Q: What does RPBE give for beryllium (Be) (space group P63/mmc) ((0001)[1-100] shear loading, all other σij = 0)?
A: The true shear stress (at 14.9% shear strain) is 16.1 GPa, the true shear stress (at 15.8% shear strain) is 15.4 GPa and the true shear stress (at 17.5% shear strain) is 12.2 GPa.

Q: What does r2SCAN ΔSCF give for Be(Ga)–As(Ga) in zinc-blende gallium arsenide (space group F-43m) (charge -1, atom: Be with 4 As at 2.29 Å, part of the defect) (remark: such values missed their lab check, which had only other elements; one k-point can split like atoms by about 0.3 eV; less sure, as charge may have moved towards the hole)?
A: The core-level Be 1s binding-energy shift (relative to Be on Ga's site at charge -1) is 0.02 eV.

Q: What does LC-ωPBE give for a Si-centred dangling bond with C₃ back-bonds near the nitrogen-incorporated SiO2/4H-SiC polar-face interfaces (0.7 Å into the 4H-SiC from interface 1, the Si face, (0001), of 4H-SiC against nitrided SiO2, total charge 0, reaction: Si• + H2S → Si-SH + H) (remark: one path at one site in one model; the bonds that change differ from those named; not checked against measurements)?
A: The forward barrier is 0.08 eV.

Task: estimate the r2SCAN+rVV10 result for the reaction Se-Se + HCl → Se-Cl + H-Se of one molecule with one Se-Se bond in amorphous phase of GeSe2 (at one 2.44 Å bond picked as typical, with the attacked Se bonded to 1 Ge and 1 Se, and the leaving Se to 1 Ge and 1 Se at an angle of 93° to the bond) (remark: barely checked against measurements; a learned potential made the glass; other bonds change too; probably about 0.2 eV too low, to judge by coupled cluster on molecules; the gap nearly closes, so one determinant may be unreliable).
Answer: transition-state energy (relative to the free gas and the empty glass) 1.65 eV and activation barrier (from the molecule's lowest state beside the bond) 2.12 eV

Q: What does r2SCAN+rVV10 give for a bilayer of H-WSeTe (Te-W-Se from the bottom) on H-WSeTe (Se-W-Te from the bottom) in AbA BaB stacking (stacking written from the bottom layer up, anion sites capitalized) (remark: not checked against measurements)?
A: The interlayer spacing between the facing atomic planes is 3.588 Å, the interlayer shear mode of rigid layers is 15.7 cm-1 and the interlayer breathing mode of rigid layers is 23.3 cm-1.

Q: What does r2SCAN with HSE06 band edges + a polaron self-interaction correction give for K on Al's site in YAG (Y3Al5O12) (space group Ia-3d) (on the 16a site with 6 O neighbours at a mean 1.92 Å, in the growth that favours it most, with chemical potentials relative to the elements of -2.2 eV for K and -6.85 eV for Al) (remark: a lower state may be missing; not converged with the cell's size; not checked against measurements)?
A: The formation energy with Fermi level at valence band top (charge -1) is 7.86 eV.

Task: estimate the BEEF-vdW on rescaled rev-vdW-DF2 geometries result for Nb substituting for one Pt atom at a depth of 1.0 Å in Si-terminated PtSi(011) (cell edges b₀ < a₀ < c₀) (remark: the same calculation in rev-vdW-DF2 missed its lab check on pure metals).
Answer: substitution energy (Nb taken from solid Nb, Pt returned to solid Pt) 1.17 eV and segregation energy (from the like site 4.0 Å deep, negative if this site is favored) 0.42 eV

Task: estimate the HSE06-D3(BJ)//r2SCAN+rVV10 result for the reaction O-H* + O-ZnEt* → (O)2Zn* + C2H6 (later ligand exchange; following O-H* + ZnEt2 → O-ZnEt* + C2H6; the grafted Zn is bonded to one O and one OH of the surface) on hydroxylated rutile-SnO2(110) carrying 4.7 terminal OH nm⁻² and 4.7 bridging OH nm⁻² (A = 1.29 nm² per surface cell) (remark: not checked against measurements; sensitive to the slab's thickness).
Answer: reaction energy (to the separated products) 0.52 eV, reaction energy (to the adsorbed products, before desorption) 0.05 eV and desorption energy of the gaseous product 0.47 eV

Q: What does r2SCAN on HSE06 geometries give for Mg(Al)–La(Al) in sapphire (aluminum oxide) (charge 0, spin 1/2, about C1 symmetry, nucleus: Mg with 6 O at 1.89 to 2.27 Å, part of the defect, 2.27 Å from the atom with the most spin) (remark: the isotropic part lacks core polarization)?
A: The isotropic ²⁵Mg hyperfine coupling a is 2.21 MHz and the axial ²⁵Mg hyperfine coupling b (A∥ = a + 2b) is 0.13 MHz.

Q: What does PBEsol give for monolayer α-In2Se3-type Ga2SeTe2 whose planes run Se, Ga, Te, Ga, Te from the bottom (fixed-lattice homogeneous switching, polar form whose fourfold metal lies below) (remark: not checked against measurements; rough, as the gap is nearly or fully closed; the gap closes away from the polar form, so it's sensitive to the k-mesh)?
A: The switching barrier (from the polar form) is 63.10 meV per 5-atom cell and the switching barrier (back from the reversed form) is 9.15 meV per 5-atom cell.

Task: estimate the transition-state theory with Eckart tunneling on PW6B95-D3(BJ)//ωB97X-D3(BJ) result for the gas-phase protolysis Rh(acac)(cod) + (CH3)2NNH2 → Rh(CH3N(CH3)NH)(cod) + Hacac (Hacac: acetylacetone (enol), acac: acetylacetonate, cod: 1,5-cyclooctadiene) (remark: the same calculation in ωB97M-V missed its lab check on rates).
Answer: log10 of the rate constant in cm³ molecule⁻¹ s⁻¹ (100 °C, high-pressure limit) -27.8, log10 of the rate constant in cm³ molecule⁻¹ s⁻¹ (200 °C, high-pressure limit) -25.3, log10 of the rate constant in cm³ molecule⁻¹ s⁻¹ (300 °C, high-pressure limit) -23.7 and log10 of the rate constant in cm³ molecule⁻¹ s⁻¹ (400 °C, high-pressure limit) -22.5

Q: What does r2SCAN give for cation-codoped polar orthorhombic ZrO2 containing Sr (6.25% of cation sites) and Nb (12.5% of cation sites) (fully relaxed, one Zr26Nb4Sr2O64 special quasirandom structure (SQS), single-domain, x_1 along the long axis and x_3 along P, with P referenced to fluorite) (remark: not checked against measurements)?
A: The elastic constant C11 is 264 GPa, the elastic constant C22 is 345 GPa, the elastic constant C33 is 363 GPa, the elastic constant C23 is 120 GPa, the elastic constant C13 is 81 GPa and the elastic constant C12 is 99 GPa.

Q: What does r2SCAN give for an In atom (bonded to 5 O; 3.10 Å from the defect) at an O vacancy (charge +2; the missing O was bonded to 2 In, 1 Ga and 1 Zn; nearest metals Zn at 2.3 Å, In at 2.5 Å, In at 2.7 Å, Ga at 2.9 Å and In at 3.1 Å) in amorphous phase of In-Ga-Zn-O with 3:1:1 cation stoichiometry (remark: such values missed their lab check, which had only other elements; a learned potential made the glass)?
A: The quadrupole coupling C_Q of ¹¹⁵In is 240 MHz and the field-gradient asymmetry η is 0.22.

Q: What does r2SCAN give for an ordered alloy formed by replacing 1 out of every 16 Ge atoms with Zn in germanium (Ge) (space group Fd-3m) (cell formula Ge15Zn, SG F-43m, charge 0, tensile axis [111], other σij = 0)?
A: The distance between the Ge-Ge neighbours that the load stretches most (at 12.5% tensile strain) is 2.704 Å, the distance between the Ge-Ge neighbours that the load stretches most (at 15% tensile strain) is 2.774 Å, the distance between the Ge-Ge neighbours that the load stretches most (at 17.5% tensile strain) is 2.852 Å, the distance between the Ge-Ge neighbours that the load stretches most (at 20% tensile strain) is 2.942 Å and the distance between the Ge-Ge neighbours that the load stretches most (at 22.5% tensile strain) is 3.034 Å.

Task: estimate the r2SCAN result for a Ga atom (bonded to 4 O; 3.93 Å from the defect) at interstitial H (charge -1; as a hydroxyl; nearest metals Zn at 2.5 Å, Ga at 2.5 Å, Ga at 2.6 Å, Zn at 2.9 Å and Ga at 3.1 Å) in amorphous phase of In-Ga-Zn-O with 1:2:1 cation stoichiometry (remark: not checked against measurements; a learned potential made the glass; it may ionize in a larger cell; metals trap two of the electrons, and in HSE06 such forms are almost never as stable as charge +1; includes a lasting rearrangement of the glass; without the cell's charged background, about 0.2 eV higher per unit of positive charge; with the core hole its sign may differ).
Answer: initial-state Ga 1s binding-energy shift (relative to its element's mean in the defect-free film) 0.35 eV and initial-state Ga 1s binding-energy shift (relative to the same atom without the defect) -0.21 eV

Q: What does r2SCAN give for an O atom (bonded to 4 In; 2.59 Å from the defect) at an O vacancy holding one H (charge +1; as H on metal; the missing O was bonded to 4 In; nearest metals In at 2.3 Å, In at 2.4 Å, In at 2.5 Å, In at 2.5 Å and In at 3.0 Å) in In2O3 (amorphous) (remark: such values missed their lab check; a learned potential made the glass)?
A: The quadrupole coupling C_Q of ¹⁷O is -3.18 MHz and the field-gradient asymmetry η is 0.32.